Sr2GeO4 (Fddd), Al on Ge's site by r2SCAN with HSE06 band edges → photoluminescence linewidth at 300 K for recombination of a conduction-band electron with the defect in charge state 0 0.69 eV
Sm2O2Se (P-3m1), (10-10) surface, ending in half a plane of Se over SmO, from the bulk band edges by r2SCAN (remark: 4f levels left out) → VBM depth below vacuum 5.74 eV
beta-N4Si3 (P63/m), B_Si-B_Si pair by PBE0 (remark: the host may rearrange around B_Si–B_Si(0)) → pairing energy (B_Si⁰ + B_Si⁰ ⇌ (B_Si–B_Si)⁰, isolated defects minus complex) 1.17 eV
CeP2S7Tl2 (001) (P21/c), outermost layer S, subsurface S and Tl by r2SCAN+rVV10 → outward relaxation of surface S atoms relative to the slab center 0.14 Å
andalusite-type Al2GeO5 (101), outermost layer O, subsurface O and AlGe by r2SCAN → surface energy γ 1.22 J m⁻²
La2PdCu (Amm2), (011) surface, ending in La over Pd by r2SCAN → E_vac − E_F 2.38 eV
BaCaIr2Si2 (P4mm) by r2SCAN+rVV10 → atomic volume 23.5 Å³/atom
AgNi(SO4)2 (P-1) by r2SCAN → atomic volume 12.1 Å³/atom
Al2FeIr2NiZr2 (101) (P-4m2), outermost layer a half layer of FeNi, subsurface 2 Zr and, on the other side, outermost layer a half layer of FeNi, subsurface 2 Al by r2SCAN → surface energy γ̄ (mean of top and bottom surfaces) 2.02 J m⁻², isotropic part of the mean tensile surface stress 1.9 N/m
Bi2MgTe4 (R-3m) by r2SCAN+rVV10 → calculated monolayer band gap 1.46 eV, calculated lowest single-layer direct bandgap 1.64 eV, calculated monolayer bandgap with SOC 0.56 eV
monoclinic HfO2, Si_Hf-W_Hf pair by HSE06 (remark: shallow levels aren't counted) → most positive stable charge state 3 e, lowest stable q -4 e
α-As2Se3, Se_As center, on the 4e position, fractional coordinates 0.37, 0.2, 0.76 by HSE06 → E(+/0) - E_VBM 0.93 eV, E_CBM - E(+/0) 1.14 eV, E(0/-) - E_VBM 1.01 eV, E_CBM - E(0/-) 1.06 eV